r2SCAN+rVV10 with HSE06 band edges gives a film of NbB (010) on Ge3N4 (10-10) (remark: this method failed a lab check: a barrier's change between two metals on one substrate) a Schottky barrier height for electrons of 1.14 eV and a Schottky barrier height for holes of 2.68 eV. r2SCAN+rVV10 with HSE06 band edges predicts that a film of TiN (100) on zinc-blende BN (100), lattice match 2 (remark: this method failed a lab check: a barrier's change between two metals on one substrate) has a Schottky barrier height for electrons of 2.41 eV and a Schottky barrier height for holes of 3.38 eV. r2SCAN+rVV10 with HSE06 band edges predicts that a film of LiZn (110) on La2Zr2O7 (110) (remark: this method failed a lab check: a barrier's change between two metals on one substrate) has a Schottky barrier height for electrons of 1.55 eV and a Schottky barrier height for holes of 4.00 eV. r2SCAN+rVV10 with HSE06 band edges predicts that P63/mmc Co(0001) on P4/nmm PrOI(001), fit 2 (remark: this method failed a lab check: a barrier's change between two metals on one substrate; 4f levels left out) has a Schottky barrier height for electrons of 1.30 eV and a Schottky barrier height for holes of 3.02 eV. r2SCAN+rVV10 with HSE06 band edges predicts that ZrS2 monolayer contacted by Pd (100) (remark: this method failed a lab check: a barrier's change between two contacts, against spectra) has a Schottky barrier height for electrons of 0.629 eV and a Schottky barrier height for holes of 1.36 eV. r2SCAN+rVV10 with HSE06 band edges predicts that a film of LaCd (100) on BaZnOS (010) (remark: this method failed a lab check: a barrier's change between two metals on one substrate) has a Schottky barrier height for electrons of 0.110 eV and a Schottky barrier height for holes of 3.27 eV. r2SCAN with HSE06 band edges predicts that NiGe on CdSe(000-1) (remark: this method failed a lab check: a barrier's change between two contacts on one III–V crystal; this method failed a lab check: a barrier's change between two nitrides or other such compounds on Si or Ge) has a Schottky barrier height for electrons of 0.158 eV and a Schottky barrier height for holes of 1.26 eV. r2SCAN+rVV10 with HSE06 band edges predicts that a film of Pd (100) on Ga4GeO8 (20-1) (remark: this method failed a lab check: a barrier's change between two metals on one substrate) has a Schottky barrier height for electrons of -0.106 eV and a Schottky barrier height for holes of 4.35 eV. r2SCAN+rVV10 with HSE06 band edges predicts that P42/mnm RuO2(100) on P4/nmm LaSF(001), fit 2 (remark: this method failed a lab check: a barrier's change between two metals on one substrate) has a Schottky barrier height for electrons of 0.719 eV and a Schottky barrier height for holes of 1.63 eV. r2SCAN+rVV10 with HSE06 band edges gives a film of YH2 (111) on rhombohedral Ga2O3 (0001) (remark: this method failed a lab check: a barrier's change between two metals on one substrate) a Schottky barrier height for electrons of -0.00413 eV and a Schottky barrier height for holes of 4.64 eV. r2SCAN+rVV10 with HSE06 band edges predicts that monolayer WSe2 on Bi(01-12) (remark: this method failed a lab check: a barrier's change between two contacts, against spectra) has a Schottky barrier height for electrons of 0.694 eV and a Schottky barrier height for holes of 1.05 eV. r2SCAN with HSE06 band edges gives Na/BeTe (001) (remark: this method failed a lab check: a barrier's change between two contacts on one III–V crystal; this method failed a lab check: a barrier's change between two nitrides or other such compounds on Si or Ge) a Schottky barrier height for electrons of 1.14 eV and a Schottky barrier height for holes of 1.27 eV. r2SCAN+rVV10 with HSE06 band edges gives a film of MnPt (110) on La2Zr2O7 (110) (remark: this method failed a lab check: a barrier's change between two metals on one substrate) a Schottky barrier height for electrons of 1.96 eV and a Schottky barrier height for holes of 3.59 eV. r2SCAN+rVV10 with HSE06 band edges predicts that a film of Ag (110) on Bi12GeO20 (110) (remark: this method failed a lab check: a barrier's change between two metals on one substrate) has a Schottky barrier height for electrons of 1.04 eV and a Schottky barrier height for holes of 2.33 eV. r2SCAN+rVV10 with HSE06 band edges gives Mg (0001) bonded to Hf-terminated orthorhombic perovskite-structured SrHfO3 (101) a Schottky barrier height for electrons of 1.39 eV. r2SCAN+rVV10 with HSE06 band edges predicts that a film of LaGa2 (10-12) on ErNiSb (110) (remark: this method failed a lab check: a barrier's change between two metals on one substrate; 4f levels left out) has a Schottky barrier height for electrons of 0.173 eV and a Schottky barrier height for holes of 0.225 eV. r2SCAN+rVV10 with HSE06 band edges gives a film of Al (110) on La2Hf2O7 (110) (remark: this method failed a lab check: a barrier's change between two metals on one substrate) a Schottky barrier height for electrons of 1.29 eV and a Schottky barrier height for holes of 4.62 eV. r2SCAN+rVV10 with HSE06 band edges predicts that a film of tetragonal MoO2 (101) on CaPdF6 (01-12) (remark: this method failed a lab check: a barrier's change between two metals on one substrate) has a Schottky barrier height for electrons of 1.22 eV and a Schottky barrier height for holes of 3.22 eV. r2SCAN+rVV10 with HSE06 band edges predicts that a film of Au (111) on CaMg2Sb2 (0001) (remark: this method failed a lab check: a barrier's change between two metals on one substrate) has a Schottky barrier height for electrons of 0.845 eV and a Schottky barrier height for holes of 0.329 eV. r2SCAN+rVV10 with HSE06 band edges gives Ta (110) bonded to β-YF3-structured YF3 (010) a Schottky barrier height for electrons of 3.34 eV. r2SCAN+rVV10 with HSE06 band edges predicts that Ni (111) bonded to bixbyite-structured Y2O3 (110) has a Schottky barrier height for electrons of 2.43 eV. r2SCAN+rVV10 with HSE06 band edges gives P42/nmc Nb4O5(100) on Cmc21 Si2N2O(110) (remark: this method failed a lab check: a barrier's change between two metals on one substrate) a Schottky barrier height for electrons of 3.46 eV and a Schottky barrier height for holes of 3.19 eV. r2SCAN+rVV10 with HSE06 band edges predicts that Sn(100) on AlF3(10−10) (rhombohedral trifluoride structure) has a Schottky barrier height for electrons of 1.85 eV. r2SCAN with HSE06 band edges predicts that Pb/ZnSe (001) (remark: this method failed a lab check: a barrier's change between two contacts on one III–V crystal; this method failed a lab check: a barrier's change between two nitrides or other such compounds on Si or Ge) has a Schottky barrier height for electrons of 1.02 eV and a Schottky barrier height for holes of 1.27 eV. Experiment gives Pb on ZnSe a Schottky barrier for electrons of 1.15 eV (300 K, n-type; average where reported values spread). r2SCAN+rVV10 with HSE06 band edges predicts that a film of LaB6 (111) on MgMoN2 (10-10), lattice match 2 (remark: this method failed a lab check: a barrier's change between two metals on one substrate) has a Schottky barrier height for electrons of 1.37 eV and a Schottky barrier height for holes of -0.0881 eV. r2SCAN+rVV10 with HSE06 band edges predicts that a film of HfB2 (10-11) on KZnF3 (100) (remark: this method failed a lab check: a barrier's change between two metals on one substrate) has a Schottky barrier height for electrons of 2.20 eV and a Schottky barrier height for holes of 4.18 eV. r2SCAN with HSE06 band edges predicts that Os/GaAs (100) (remark: this method failed a lab check: a barrier's change between two contacts on one III–V crystal; this method failed a lab check: a barrier's change between two nitrides or other such compounds on Si or Ge) has a Schottky barrier height for electrons of 0.484 eV and a Schottky barrier height for holes of 0.741 eV. r2SCAN+rVV10 with HSE06 band edges predicts that a film of VB (010) on t-ZrO2 (100) (remark: this method failed a lab check: a barrier's change between two metals on one substrate) has a Schottky barrier height for electrons of 1.66 eV and a Schottky barrier height for holes of 4.03 eV. r2SCAN with HSE06 band edges predicts that Rh on AlGaSb2(110) (remark: this method failed a lab check: a barrier's change between two contacts on one III–V crystal; this method failed a lab check: a barrier's change between two nitrides or other such compounds on Si or Ge) has a Schottky barrier height for electrons of 0.465 eV and a Schottky barrier height for holes of 0.383 eV. r2SCAN+rVV10 with HSE06 band edges gives a film of Cu (111) on Mg4Nb2O9 (0001), lattice match 2 (remark: this method failed a lab check: a barrier's change between two metals on one substrate) a Schottky barrier height for electrons of 2.37 eV and a Schottky barrier height for holes of 2.88 eV. r2SCAN+rVV10 with HSE06 band edges predicts that Pm-3m TaIr3(110) on Cmc21 HfGeTe4(010) (remark: this method failed a lab check: a barrier's change between two metals on one substrate) has a Schottky barrier height for electrons of 0.330 eV and a Schottky barrier height for holes of 0.322 eV. r2SCAN+rVV10 with HSE06 band edges predicts that a film of NbIr (101) on InGaO3 (0001) (remark: this method failed a lab check: a barrier's change between two metals on one substrate) has a Schottky barrier height for electrons of -0.326 eV and a Schottky barrier height for holes of 3.62 eV.